DFT (r2SCAN) run on Rb2NiAs2 (Cmcm) finished: energy relative to competing phases = 19 meV per atom
DFT (r2SCAN) run on YTh2HO5 (P3m1) finished: bulk modulus B = 172 GPa
rev-vdW-DF2 run on POCl3 (Cmc21) finished: heat of formation = -1.15 eV/atom; vs observed: POCl3 (phase not stated): formation enthalpy -628.9 kJ/mol (298 K)
DFT (r2SCAN) run on Li3Nd2LuS6 (P-3m1) finished: atomic volume = 21.3 A^3/atom
r2SCAN+rVV10 run on CsPbGdS4 (P21) finished: bulk modulus B = 24 GPa
DFT (r2SCAN) run on K2VCoAs2 (P-4m2) finished: largest atom-resolved magnetic moment = 1.86 Bohr magnetons, μ_0M_s = 0.05 T, magnitude of the spin polarization at the Fermi level = 69 %, energy change from FM to the most stable non-FM ordering = -55 meV per magnetic atom
DFT (r2SCAN) run on Ca2Hf2Si2C (I4/mmm) finished: atomic volume = 21.2 A^3/atom
DFT (r2SCAN) run on CoBeB (Ima2) finished: magnetic moment = 0.00 μB/atom